Computed values

elementary step CH3C(CH2)CHC(CH3)CH2O* + O* → CH3C(CH)CHC(CH3)CH2O* + OH* on Ru(10-11) by r2SCAN+rVV10//rev-vdW-DF2 (remark: not checked against measurements) -> reaction energy (each species adsorbed separately) -0.01 eV